| crystal | symmetry | functional | formation energy from the elements [eV atom⁻¹] |
|---|---|---|---|
| Cl8FeLi6 | I4/mmm | r2SCAN+U | -1.89 |
| AlAs2K2Na | Ibam | r2SCAN+rVV10 | -0.73 |